First-principles data

Within r²SCAN+rVV10, Ru_Ir (site 3 of 4) in V₂IrCoGe₂ in Pm (1/8 substitution) is found to have a computed widest gap near the Fermi level of 0.584 eV and a computed gap between filled and empty levels of 0.000 eV.
Cdᵢ× in BaCaCdSb₂ in Cmc2₁ (30 atoms per supercell) was studied in HSE06 hybrid DFT, where its computed widest gap near the Fermi level equals 0.340 eV and its computed gap between filled and empty levels equals 0.340 eV.
Ga_P× in Ga₄Al₂PAs₅ in R3 (48 atoms per supercell) was studied in HISS, where its computed widest gap near the Fermi level equals 1.027 eV and its largest spin moment on one atom equals 0.220 μB.
Within rev-vdW-DF2, Hf₃SnS₄Se₄ in P3m1 is found to have a computed widest gap near the Fermi level of 0.484 eV and a computed gap between filled and empty levels of 0.484 eV.
V_O× (site 2 of 3) in KNaGeO₃ in Pna2₁ (48 atoms per supercell) was studied in HSE06 hybrid DFT, where its computed widest gap near the Fermi level equals 3.681 eV and its computed gap between filled and empty levels equals 3.681 eV.
Within HSE06 hybrid DFT, Li_Ge in alpha-quartz germania (1/9 substitution) is found to have a computed widest gap near the Fermi level of 1.840 eV, a computed gap between filled and empty levels of 1.824 eV, a net spin moment of the cell of 3 μB and a largest spin moment on one atom of 0.800 μB. Experimentally, undoped GeO2 (hexagonal, quartz type, P3121) has a band gap of 6.6 eV.
Within r²SCAN-L, Mn_Ti in lithium niobate-type magnesium titanate (1/8 substitution) is found to have a computed widest gap near the Fermi level of 2.261 eV and a computed gap between filled and empty levels of 2.261 eV. Measurements on undoped MgTiO3 (R-3) find a band gap of 3.7 eV (298 K).
Sc substituting for Sr in SrH2O2 in Pnma (1 in 8) was studied in HSE06 hybrid DFT, where its computed widest gap near the Fermi level equals 4.080 eV, its computed gap between filled and empty levels equals 0.570 eV, its net spin moment of the cell equals 1 μB and its largest spin moment on one atom equals 0.025 μB.